Computed values

At the MACE-MPA-0+D3(BJ) (machine-learned potential) level, Hg3Be2S5 (space group R3m) shows a ΔEf of -0.43 eV/atom. According to DD-RSH-CAM, HfZr3O8 (space group I-42m) ((100)-plane biaxial strain: +1.5%) has a computed band gap of 6.72 eV.